Computed values

We ran r2SCAN+U on gallium ferrite (FeGaO$_{3}$) [Cm] and found that its energy of formation is -1.92 eV/atom.
When Hg$_{4}$Te$_{3}$S [P-43m] is calculated with r2SCAN+rVV10, the energy of formation is -0.15 eV/atom.